Simulation summary

Within r2SCAN, C substituting for Si at the Σ3 (112)[1-10] symmetric tilt grain boundary in fluorite CoSi2 (substituting for Si 1.2 Å from the boundary plane, one solute atom per 1.04 nm²) (remark: not checked against measurements) is found to have a segregation energy relative to a substitutional site in bulk CoSi2 (negative = favorable segregation) of -0.88 eV.
an atom of phosphorus in place of silicon at the coincidence boundary between Si-terminated (111) CoSi2 and Ta-terminated (0001) TaN of the WC structure type (on the highest-compression Si site, 1 solute per 0.86 nm², 7:12 surface-cell ratio, 10.9° in-plane rotation, TaN under -2.2% and -2.2% strain) was studied in r2SCAN (remark: not checked against measurements; an idealized interface, with no sites tried inside the TaN), where its segregation energy relative to a substitutional site in bulk CoSi2 (negative = favorable segregation) equals -0.28 eV.
Within r2SCAN, Ru substituting for Co at the coincidence interface of Si-terminated CoSi2(111) with β-Si3N4(0001) (most open Co site substituted (one solute per 0.49 nm²), 4:1 commensurate cells, misorientation 0°, Si3N4 strains -1.2% and -1.2%) (remark: not checked against measurements; an idealized interface, with no sites tried inside the Si3N4) is found to have a segregation energy relative to a substitutional site in bulk CoSi2 (negative = favorable segregation) of -1.11 eV.